First-principles data

With r2SCAN+rVV10, we obtain for Ni7In3 (#12) a mean atomic volume of 13.0 Å3/atom.

With DFT-r2SCAN, we obtain for orthorhombic ZnSnN2 (#33) a mean atomic volume of 13.5 Å3/atom.

Calculations on CdAs2 (#92) with DFT-r2SCAN yield a mean atomic volume of 27.4 Å3/atom.

With MACE-MPA-0 (machine-learned potential), we obtain for Ti4CuAg11 (#221) a mean atomic volume of 17.4 Å3/atom.

Calculations on Cr2Ni5Rh (#139) with DFT-PBEsol yield a mean atomic volume of 11.1 Å3/atom.

Calculations on TaW (P4/nmm) with PET-OMat-S (machine-learned potential) yield a mean atomic volume of 17.1 Å3/atom.

Calculations on Zn2Cd4S5Se (#1) with r2SCAN+D3(BJ)-ATM yield a mean atomic volume of 23.5 Å3/atom.

Calculations on CsAsS3 (#71) with DFT-PBEsol yield a mean atomic volume of 30.2 Å3/atom.

With DFT-HSE06, we obtain for Y5Sc3As4P4 (#12) a mean atomic volume of 22.0 Å3/atom.

Calculations on Cs2BaSrTe2F2 (#99) with DFT-HSE06 yield a mean atomic volume of 33.3 Å3/atom.

With PET-OMat-S (machine-learned potential), we obtain for CoRh4PtNi2 (#8) a mean atomic volume of 13.2 Å3/atom.

Calculations on BiMoN3 (#15) with DFT-PBEsol yield a mean atomic volume of 16.0 Å3/atom.